DFT results

PBE predicts that Ti$_{2}$CN (R$\bar{3}$m) has a formation energy per atom of -1.35 eV atom⁻¹. PBE gives GeSi$_{2}$N$_{4}$ (Pm) (remark: doubtful: it includes the strain energy of another functional's geometry) a formation energy per atom of -0.67 eV atom⁻¹.